{"formula": "ScZrPt2", "sg": "Fm-3m", "case": "compare: mixture", "xc": "PBEsol", "DFT energy gap at the PBEsol level [eV]": 0.00}